Crystal & System & Theory & Fe–S(ligand) distance [Å] & Shortest Fe–OH2 bond length [Å] & Longest Fe–OH2 bond length [Å] \\
\hline
[Fe(S2O3)(H2O)5]+ in water & octahedral, sextet, ligand bound by 1 S; ligand, in any protonation state: thiosulfate & B3LYP-D4/C-PCM with no outer waters & 2.325 & 2.076 & 2.146 \\